r²SCAN+D3(BJ) gives InGa3N4 [I-42m] (remark: without LO-TO splitting) a highest zone-center phonon frequency of 671 cm-1.
DFT-r2SCAN gives SrMgAl4 [P6/mmm] (on the lattice of SrMgGa4) a phonon-limited resistivity at 300 K of 15 μΩ cm.
DFT-PBEsol gives AuK₅O₂Se [P4/mmm, tetragonal] a mean electron effective mass of 0.93 m_e.
TPSS predicts that Ti2AlN [P63/mmc] (-1% uniaxial strain along [1-100]) has a calculated band gap of 0.0 eV. In experiments on unstrained Ti2AlN (MAX phase, P63/mmc), the band gap is 0 eV (a metal, no gap).
PET-OMAD-S+D3(BJ) (machine-learned potential) gives GaRbPH [P6₃mc, hexagonal] a volume of 20 Å³/atom.
DFT-HSE06 predicts that RbCl [P63/mmc] has a highest zone-centre vibration of the computed cell of 143.2 cm⁻¹.
r²SCAN+D3(BJ)-ATM gives K2LiAlH6 [Fm-3m] a static dielectric constant of 9.
DFT-PBEsol gives Rb2TaNbO6 [R3m] a bulk modulus of 124 GPa.
DFT-HSE06 gives the strontium magnesium oxide SrMgO₂ [P4/nmm, tetragonal] a volume of 14 Å³/atom.
optB86b-vdW predicts that Y6AgAu3In2 [I4mm] (remark: doubtful: it includes the strain energy of another functional's geometry) has a formation energy of -0.7 eV/atom.
DFT-HSE06 predicts that scheelite ZrGeO₄ (+1.6% biaxial strain in (100), no Poisson relaxation) has a lowest optical phonon at the zone centre (negative if imaginary) of 164.8 cm⁻¹.
DFT-HSE06 gives the lanthanum scandium sulfide La₃ScS [Pm-3m, cubic] a volume of 35 Å³/atom.
DFT-PBEsol predicts that the scandium gallium aluminum nitride ScGaAl₂N₄ [P-42m, tetragonal] has a static dielectric constant of 10.
DFT-HSE06 gives ScAl2Si [I4/mmm] a volume of 17 Å³/atom.
B3PW91 gives Al₂B₂AsP₃ [Pm, monoclinic] a calculated smallest direct gap of 1.894 eV.
DFT-HSE06 predicts that HgAg₂GeTe₄ [I-4, tetragonal] ((001) biaxial strain, ε = +1.5%) has a volume of 33 Å³/atom.
DFT-HSE06 gives TaNiCo intermetallic [P6₃/mmc, hexagonal] a volume of 13 Å³/atom.
AM05 gives the lithium sodium copper oxide LiNa₂CuO₂ [I4/mmm, tetragonal] (remark: doubtful) a hole mass (harmonic mean over directions) of 2.551 m_e.
DFT-PBEsol gives the scandium indium nitride ScIn₂N₃ [P3m1, trigonal] (+2% biaxial strain in (0001), no Poisson relaxation) an energy relative to the unstrained cell of 11.96 meV/atom and a mean in-plane stress, positive in tension of 6.189 GPa.
DFT-HSE06 predicts that AlGa₃As₂Sb₂ [P3m1, trigonal] has a calculated band gap of 0.2 eV.
PET-OMAD-S (machine-learned potential) predicts that ordered CoSi₁.₅Ge₀.₅ [Pn-3m, cubic] has a bulk modulus of 160 GPa.
rev-vdW-DF2 gives Ta2Mo5 [I4/mmm] a calculated band gap of 0.0 eV.
r²SCAN+D3(BJ) predicts that HfTiS3Se [Cm] has a formation energy of -1.7 eV/atom.
DFT-HSE06 predicts that Hg₂Zn₂SeS₃ [P1, triclinic] has a calculated smallest direct gap of 1.578 eV.